Calculated properties

silicon (100) surface in the 2×1 reconstruction with one chlorine atom bonded to each dimer atom, N atom (in C4H11N; bonded to 2 H and C, and to Si of the surface; donating 2 H bonds to Cl) of reacted tBuNH2 (bonded to the surface, from which Cl came loose), adsorbed at a surface density of 0.85 × 10¹⁴ per cm²
functional: HSE06 ΔSCF on r2SCAN+rVV10 geometries
remark: other products may be lower
core-level N 1s binding energy (from the vacuum level of the adsorbate-free surface, calibrated to one measured line): 406.08 eV

perovskite CaTiO3 with 2 Er for Ti and 1 O vacancy in 8 formula units, lowest arrangement found, stress-free, space group P1, pseudocubic axes a ≤ b ≤ c
functional: PBEsol
remark: the same calculation in r2SCAN+rVV10 missed its lab check; the cell is polar, so this may be a frozen ferroelectric's response
soft-mode frequency along a: 145 cm-1
soft-mode frequency along b: 97 cm-1
soft-mode frequency along c: 78 cm-1
soft-mode share of the ionic permittivity along a: 0.09
soft-mode share of the ionic permittivity along b: 0.05
soft-mode share of the ionic permittivity along c: 0.07

niobium disilicide in P6222, hexagonal, Mn_{i}
functional: RPBE on r2SCAN geometries
remark: not checked against measurements
solution energy (against bulk Mn): 1.84 eV

amorphous InGaZnO4 with 6.9 OH/nm², band of the bend of OH bonded to Ga (the higher in wavenumber of 2 such; one mode per cell) at the reacting site after the step O-ZrCl3* + H2O → O-ZrCl2(OH)* + HCl (earlier: ZrCl4 binds at O-H and loses Cl as HCl), computational cell 1.2 nm² in area
functional: PBEsol
remark: such values missed their lab check in r2SCAN+rVV10; one small patch, and a learned potential made the glass; other bonds also changed, which the equation doesn't show; the product may have lower forms
harmonic wavenumber: 1025 cm-1

amorphous In-Ga-Zn oxide (In:Ga:Zn = 3:1:1), In atom (with a share of the trapped electrons; neighbours O at 2.15, 2.17, 2.20, 2.21 and 2.39 Å; nearest metal In at 2.87 Å; 6.51 Å from the defect) at interstitial H (charge -1; as a hydroxyl; nearest metals Ga at 2.4 Å, Ga at 2.4 Å, In at 3.0 Å, In at 3.0 Å and Zn at 3.3 Å)
functional: HSE06 on r2SCAN geometries
remark: such values missed their lab check, which had only other elements; a learned potential made the glass; metals trap two of the electrons, and in HSE06 such forms are almost never as stable as charge +1; includes a lasting rearrangement of the glass
quadrupole coupling C_Q of ¹¹⁵In: -116 MHz
field-gradient asymmetry η: 0.55

amorphous In-Ga oxide (In:Ga = 1:1), In atom (bonded to 6 O and 1 H; to 5 O without the defect; 2.15 Å from the defect) at interstitial H (charge -1; as H on metal; nearest metals In at 1.8 Å, In at 2.1 Å, Ga at 2.7 Å, In at 3.2 Å and Ga at 3.4 Å)
functional: r2SCAN
remark: such values missed their lab check, which had only other elements; a learned potential made the glass; usually not the lowest form at this charge; includes a lasting rearrangement of the glass
quadrupole coupling C_Q of ¹¹⁵In: 179 MHz
field-gradient asymmetry η: 0.69

rutile SnO2 in P42/mnm, P on O's site, charge +3, P relaxed off the site, like an interstitial beside a vacancy, no free-carrier scattering, 1e20 defects/cm³
functional: r2SCAN + T-matrix and Boltzmann transport
remark: this method missed its lab check on dopants that give free carriers; the defect's scattering is probably a little low
mean phonon-defect scattering rate (1.5 THz): 25 ns⁻¹
mean phonon-defect scattering rate (2 THz): 170 ns⁻¹
mean phonon-defect scattering rate (3 THz): 190 ns⁻¹
mean phonon-defect scattering rate (4 THz): 170 ns⁻¹
mean phonon-defect scattering rate (6 THz): 190 ns⁻¹
mean phonon-defect scattering rate (8 THz): 170 ns⁻¹

(2×1)-reconstructed Ge(100) surface with each dimer capped by one SH and one H and all SH on the same side of the row, band of the symmetric C-H stretch of CH3 bonded to N (6 modes per cell) at the reacting site after the step S-H* + Hf(NMe2)4 → S-Hf(NMe2)3* + HNMe2, computational cell 1.3 nm² in area
functional: r2SCAN+rVV10
remark: the product may have lower forms
harmonic wavenumber of the band's lowest mode: 2924 cm-1
harmonic wavenumber of the band's highest mode: 2946 cm-1
harmonic wavenumber (as seen by a field normal to the surface): 2944 cm-1
harmonic wavenumber (as seen by a field parallel to the surface): 2939 cm-1

amorphous In-Ga-Zn oxide (In:Ga:Zn = 2:1:1), Zn atom (bonded to 4 O; 3.05 Å from the defect) at an O vacancy holding one H (charge -1; as H on metal; the missing O was bonded to 1 In, 1 Ga and 1 Zn; nearest metals Zn at 1.5 Å, Ga at 1.8 Å, In at 2.0 Å, Ga at 2.7 Å and Zn at 3.5 Å)
functional: LAK on r2SCAN geometries
remark: such values missed their lab check; a learned potential made the glass; the structure isn't a minimum in HSE06; it may ionize in a larger cell; metals trap two of the electrons, and in HSE06 such forms are almost never as stable as charge +1
quadrupole coupling C_Q of ⁶⁷Zn: 21.9 MHz

reaction Ni(CH2CHCH2)(Cp)* + H* → Ni(CH2CHCH2)* + CpH* on Ni-terminated δ-Ni2Si(100) (axes b < a < c) precovered with 7.6 H per nm², slab area 1.05 × 10⁻¹⁴ cm² per cell
functional: rev-vdW-DF2
remark: this method missed its lab check on clean surfaces' barriers; the layer rearranges into a higher form than its reference, and a lower one may exist; an adsorbate's ring lies on the surface, and has nearly left its metal; the barrier may be too low, as DFT didn't follow the whole path; DFT didn't follow the whole path
activation barrier from the separately adsorbed reactants: 0.50 eV

amorphous indium-zinc oxide (2:1 In:Zn), Zn atom (bonded to 3 O; to 4 O without the defect; 2.14 Å from the defect) at an O vacancy (charge +2; the missing O was bonded to 3 In and 1 Zn; nearest metals Zn at 2.1 Å, In at 2.4 Å, In at 2.5 Å, In at 3.0 Å and Zn at 3.7 Å)
functional: HSE06 on r2SCAN geometries
remark: such values missed their lab check; a learned potential made the glass; includes a lasting rearrangement of the glass
quadrupole coupling C_Q of ⁶⁷Zn: 49.2 MHz

zinc blende indium phosphide in F-43m, cubic, C_{P}-P_{In} associate, charge state +1, C_3v symmetry
functional: HSE06 at r2SCAN's lattice
remark: further local modes may be missing
bond length C-P (at the defect, 64-site cell, one k-point): 1.799 Å

bare monoclinic HfO2(-111), F atom (bonded to Xe, and to Hf of the surface) of intact adsorbed XeF2, coverage 0.76 per nm²
functional: r2SCAN ΔSCF on r2SCAN+rVV10 geometries
remark: its lab check passed, but had no case like this; at best metastable, as a reacted form is lower; less sure, as electrons probably drifted into a level that the hole pulls down
core-level F 1s binding energy (from the vacuum level of the adsorbate-free surface, calibrated to one measured line): 690.89 eV

Si(OCH3)(OH)3 + H2O → Si(OH)4 + CH3OH (gas-phase protonolysis)
functional: ωB97M-V//ωB97X-D3(BJ)
reaction enthalpy at 298 K: 3.2 kJ/mol
Gibbs energy of reaction at 100 °C and 1 bar: 2.3 kJ/mol
Gibbs energy of reaction at 200 °C and 1 bar: 1.5 kJ/mol
Gibbs energy of reaction at 300 °C and 1 bar: 0.7 kJ/mol
Gibbs energy of reaction at 400 °C and 1 bar: -0.2 kJ/mol

gas-phase ligand-exchange reaction W(CH3)6 + Si2H6 → WH(CH3)5 + CH3SiH2SiH3
functional: CCSD(T)//ωB97X-D3(BJ)
remark: not checked against measurements
reaction enthalpy at 298 K: -38.1 kJ/mol

NH-terminated TiN(111) (1 ML of NH on the sites of the next N layer), surface N atom (bonded to H and 3 Ti, and to Hf of the adsorbate; donating an H bond to I; 0.1 Å above the adsorbate-free surface's top heavy atom; one of 3 alike) beside intact adsorbed HfI4, adsorbed at a surface density of 1.08 × 10¹⁴ per cm²
functional: r2SCAN+rVV10
remark: an idealized termination
bond length N-H: 1.03 Å
shortest bond length N-Ti: 2.06 Å
longest bond length N-Ti: 2.19 Å
bond length N-Hf (to the adsorbate): 2.34 Å
hydrogen-bond length from H to its acceptor (donated to I): 2.58 Å

reaction SiF3-OHf(OH)3 + HF2⁻ (aqueous Si–O cleavage, Hf silicate cluster model), 3 additional explicit water molecules, 1 M etchant, associative mechanism
functional: LC-ωPBE-D3(BJ)/SMD//B3LYP-D4
remark: this method missed its lab check; includes the metal's uptake of water; the metal may hold too few waters; forms with a further bridge, which can be much lower, were left out
Gibbs energy of the third intermediate relative to the separated reactants (adduct, 25 °C): -85.7 kJ/mol
Gibbs energy of the fourth transition state relative to the separated reactants (Si-O breaks, 25 °C): -27.2 kJ/mol
Gibbs energy of the product complex relative to the separated reactants (25 °C): -77.2 kJ/mol

MFM capacitor at V = 0 (film: Pca21 Hf0.5Zr0.5O2 (001), both electrodes: TiN (111) with Ti termination), 8 cation planes thick, ordered alloy, rock-salt TiN strained to fit the film, abrupt single-domain model, polarization counted from cubic fluorite, polarized from bottom to top, with one added H atom between cation planes 4 and 5 from the bottom, one per 79 Å², neutral cell
functional: r2SCAN+rVV10
remark: not checked against measurements; the film became distorted at an interface
distance from the added H to the nearest O (after relaxation): 0.97 Å
distance from the added H to the nearest Hf (after relaxation): 2.40 Å

interstitial O in amorphous In-Ga oxide (In:Ga = 2:1), at a site where it rests at charge 0 as a peroxide ion, with O bonded to Ga at 2.14 Å, In at 2.24 Å, In at 2.44 Å, and O bonded to Ga at 2.05 Å, In at 2.23 Å, In at 2.40 Å, In at 2.63 Å
functional: r2SCAN
remark: a learned potential made the glass; not checked against measurements, and a related check on crystals missed; a single hole may be bound too weakly; one site in one model; a lower form of another sort isn't counted
transition level above valence band (0/-1): 0.49 eV
transition level above valence band (-1/-2): 0.37 eV

Hf/V(110), single adatom at a close-packed step
functional: r2SCAN+rVV10
remark: this method missed its lab check on barriers; the program warned about an electronic state
hopping barrier along the step's foot: 0.411 eV

pristine molybdenum (110) substrate, surface Mo atom (bonded to 10 Mo, and to Si of the adsorbate; level with the adsorbate-free surface's top heavy atom) beside intact adsorbed SiCl2, adsorbed at a surface density of 0.89 × 10¹⁴ per cm²
functional: RPBE ΔSCF on r2SCAN+rVV10 geometries
remark: its lab check passed, but had no case like this; at best metastable, as a reacted form is lower
core-level Mo 3d5/2 binding energy (from the Fermi level, calibrated to one measured line): 227.61 eV
core-level Mo 3d5/2 binding-energy shift (relative to the substrate's own line): -0.28 eV

adsorbed CH2F2 on Rh(100)
functional: RPBE//rev-vdW-DF2
remark: the same calculation in rev-vdW-DF2 missed its lab check
adsorption energy (negative if bound): 0.12 eV
formation energy (against HF(g), CH4(g) and H2(g)): 2.03 eV

Al on the Ir site at the coincidence interface between IrAl(110) and O-terminated α-quartz SiO2(0001), 1 antisite/1.27 nm², 10:6 surface-cell match, twist angle 0°, strain in SiO2 of 1.4% and -0.6%
functional: PBEsol
remark: not checked against measurements; an idealized interface, with no sites tried inside the SiO2; the partner has distorted
segregation energy from a substitutional site in bulk IrAl (negative if bound) (most stable site): -4.90 eV

an O vacancy near the interface of orthorhombic Hf0.5Zr0.5O2(100) on amorphous Al2O3, 1.9 Å into the amorphous Al2O3 from interface 2, at a site bonded to 3 Al
functional: HSE06
remark: one site in one model; not converged with the cell's size; a lower structure may be missing; this method missed its lab check
transition level above valence band of orthorhombic Hf0.5Zr0.5O2 (+2/0): 3.84 eV
transition level below conduction band of orthorhombic Hf0.5Zr0.5O2 (+2/0): 1.73 eV
transition level above valence band of amorphous Al2O3 (+2/0): 3.43 eV
transition level below conduction band of amorphous Al2O3 (+2/0): 2.01 eV

CH2CH2OH adsorbed on Ir(111) with an Cl precoverage of 7.8 nm⁻², slab area 1.03 × 10⁻¹⁴ cm² per cell
functional: rev-vdW-DF2
remark: this method missed its lab check on clean surfaces; the layer rearranges into a higher form than its reference, and a lower one may exist; the search may have missed a lower arrangement of the layer
formation energy (against CH4(g), H2O(g) and H2(g)): 2.03 eV
change in adsorption energy from the clean surface (positive if weaker): 0.88 eV

(101)-oriented alpha-cristobalite SiO2 with 4.9 Q3 Si-OH surface sites per nm², band of the torsion of OH bonded to Si (one mode per cell) at the reacting site before the step O-HfCl3* + H2Se → O-HfCl2(SeH)* + HCl (earlier: HfCl4 binds at O-H and loses Cl as HCl), computational cell 1.6 nm² in area
functional: rev-vdW-DF2
remark: not checked against measurements
infrared intensity (per cell, field normal to the surface): 3.0 km/mol

reaction Al(CH3)3* → Al(CH3)2* + CH3* on Al-terminated RuAl(100) precovered with 1.9 tmm per nm², 1.07 nm² cell, tmm: trimethylenemethane
functional: harmonic transition-state theory on rev-vdW-DF2
remark: this method missed its lab check on clean surfaces' barriers
log10 of the backward rate constant in s⁻¹ (300 °C, per site at unit coverages): 5.3

amorphous indium-zinc oxide (1:3 In:Zn), O atom (bonded to 2 In and 2 Zn; to 1 In and 3 Zn without the defect; 3.61 Å from the defect) at interstitial H (charge +1; as a hydroxyl; nearest metals Zn at 2.4 Å, Zn at 2.4 Å, Zn at 2.5 Å, Zn at 2.5 Å and In at 3.0 Å)
functional: r2SCAN
remark: such values missed their lab check; a learned potential made the glass; includes a lasting rearrangement of the glass
quadrupole coupling C_Q of ¹⁷O: 4.75 MHz
field-gradient asymmetry η: 0.20

ordered Mg0.75Cd0.25Te in P-43m, cubic, B_{i}, alloy with ordered site occupancies
functional: G0W0@r2SCAN + r2SCAN+rVV10 relaxation energies
remark: a lower state may be missing; spin-orbit coupling matters here, and is left out; an unsure finite-size correction; the host's gap may be too narrow; not converged with the cell's size; not checked against measurements
transition level above valence band (+3/+1): 1.09 eV

pre-reaction complex of the gas-phase protolysis Ni(OH)Cl + H2O → Ni(OH)2 + HCl, S = 1
functional: ωB97X-D3(BJ)
H-Cl distance (bond that the reaction forms): 3.53 Å
H-Cl Mayer bond order (bond that the reaction forms): 0.00

Ga_As defect close to the pseudomorphic Al0.25Ga0.75As-on-GaAs(001) interface, 0.9 Å into the GaAs from interface 1, site bonded to 4 Ga
functional: r2SCAN
remark: one site in one model; one charge is only metastable; not converged with the cell's size; the same calculation in HSE06 missed its lab check
transition level above valence band of GaAs (+1/0): -0.13 eV

hydroxylated α-Al2O3(0001), with 15.3 bridging OH per nm², C atom (bonded to 3 H and N; one of 6 alike) of intact adsorbed Al(NMe2)3, coverage 0.73 per nm²
functional: PBEsol ΔSCF on r2SCAN+rVV10 geometries
remark: not checked against measurements
core-level C 1s binding-energy shift (relative to C bonded to 3 H and N in gaseous Al(NMe2)3): -1.80 eV